First-principles data

Q: What does DFT-r2SCAN give for CuAuBe2 [No. 225]?
A: The volume per atom is 11.2 Å3/atom.

Task: estimate the DFT-r2SCAN result for Zn2SnGeN4 [No. 31].
Answer: heat of formation -0.20 eV atom⁻¹

Task: estimate the DFT-r2SCAN result for La2CH [No. 166].
Answer: volume per atom 20.0 Å3/atom

Q: What does DFT-r2SCAN give for Mg2RuAl [No. 216]?
A: The net spin moment is 0.00 μB per atom.